[HSE06//r²SCAN+rVV10] Si0.5Ge0.5(100)-(2×1), one H per dimer atom, with 3.3 H per nm² then replaced by F, reaction H(surface) + 1/2 F2(g) → F(surface) + 1/2 H2(g), in-plane supercell area: 1.23 nm2 (remark: r2SCAN+rVV10 missed its lab check on metals; one random arrangement of the alloy): ΔEr averaged over coverage from 0 to this value = -3.75 eV
[RPBE//r²SCAN+rVV10] initially clean TiN(100) with 5.6 nm⁻² of N replaced, each by 2 O, reaction N(surface) + 2 H2O(g) → 2 O(surface) + NH3(g) + 1/2 H2(g), in-plane supercell area: 0.71 nm2 (remark: not checked against measurements; a rebuilt layer, which a real surface needn't reach): ΔEr averaged over coverage from 0 to this value = -1.65 eV, ΔEr averaged over the coverage interval starting at 2.8 nm⁻² and ending at this coverage = -2.05 eV